Nb-Fe compound Nb5Fe3 (R-3m)
functional: DFT (r2SCAN)
ΔH_f: 0.16 eV/atom

Ni3SnO5 (Pc)
functional: r²SCAN+U+rVV10
ΔH_f: -1.42 eV/atom

BiPt3O4 (Pm-3n)
functional: DFT (r2SCAN)
ΔH_f: -0.46 eV/atom

manganese tantalum sulfide Mn2Ta9S6 (P-62m)
functional: r²SCAN+rVV10
ΔH_f: -0.77 eV/atom

copper manganese titanium oxide Cu2MnTiO6 (P2_1/m)
functional: r²SCAN+U
ΔH_f: -1.84 eV/atom

α-Al2S3 (P61)
functional: DFT (r2SCAN)
ΔH_f: -1.24 eV/atom
experimental value: formation enthalpy = -172.9 kcal/mol, or -1.5 eV/atom (298 K, combustion microbomb calorimetry)

lanthanum chromium arsenide LaCr3As3 (P2_1/m)
functional: r²SCAN+rVV10
ΔH_f: -0.68 eV/atom

NaReSiO6 (P-1)
functional: r²SCAN+rVV10
ΔH_f: -2.31 eV/atom

Mo7C2 (Pmma), no spin
functional: DFT (r2SCAN)
ΔH_f: -0.01 eV/atom

2H-vanadium diselenide
functional: r²SCAN+rVV10
ΔH_f: -0.85 eV/atom

strontium copper rhodium nitride SrCu2RhN3 (Pm)
functional: DFT (r2SCAN)
ΔH_f: -0.15 eV/atom

rhodium platinum zinc germanide Rh3PtZn3Ge (R3m)
functional: DFT (r2SCAN)
ΔH_f: -0.57 eV/atom

LaMoN3 (Cm)
functional: DFT (r2SCAN)
ΔH_f: -1.09 eV/atom

barium iron telluride BaFeTe3 (Aea2)
functional: DFT (r2SCAN)
ΔH_f: -0.84 eV/atom

BiFeSiO5 (Cc)
functional: r²SCANh
ΔH_f: -2.09 eV/atom

V-Mn compound VMn2 (I4/mmm)
functional: DFT (PBEsol)
ΔH_f: -0.08 eV/atom

NaSbBrF3 (R-3)
functional: DFT (r2SCAN)
ΔH_f: -2.22 eV/atom

lanthanum manganese rhodium oxide LaMnRhO4 (P4/nmm)
functional: r²SCAN+U
ΔH_f: -2.16 eV/atom

yttrium nickel nitride Y3Ni6N (P2_1/m)
functional: DFT (r2SCAN)
ΔH_f: -0.59 eV/atom

Li-In-Bi compound Li3In3Bi2 (R-3m)
functional: DFT (r2SCAN)
ΔH_f: -0.34 eV/atom

Ru-Al-Sn compound RuAl2Sn4 (Cmcm)
functional: DFT (r2SCAN)
ΔH_f: 0.04 eV/atom

CuAl2SbO6 (I4_1/amd)
functional: r²SCAN+rVV10
ΔH_f: -2.12 eV/atom

AlMo4N8 (P-1), no spin
functional: DFT (r2SCAN)
ΔH_f: -0.47 eV/atom

LiV4TlC42S8 (P1)
functional: DFT (r2SCAN)
ΔH_f: -0.26 eV/atom

Ti-V-Zn compound TiVZn6 (Fm-3m)
functional: DFT (r2SCAN)
ΔH_f: -0.16 eV/atom

erbium molybdenum oxide Er2MoO5 (C2/m)
functional: DFT (r2SCAN)
ΔH_f: -3.31 eV/atom

copper indium oxide Cu5InO4 (P2/c)
functional: DFT (r2SCAN)
ΔH_f: -0.75 eV/atom

chromium hafnium oxide CrHfO5 (I2_12_12_1)
functional: r²SCAN+rVV10
ΔH_f: -2.47 eV/atom

tungsten boride W4B (Cmcm)
functional: DFT (r2SCAN)
ΔH_f: -0.14 eV/atom

Y2ZnGeO6 (P21/c)
functional: DFT (r2SCAN)
ΔH_f: -2.85 eV/atom

Ti-Mn compound Ti4Mn (P2_13)
functional: DFT (r2SCAN)
ΔH_f: 0.01 eV/atom

iron tin arsenide FeSnAs (Fmmm)
functional: r²SCAN+rVV10
ΔH_f: 0.15 eV/atom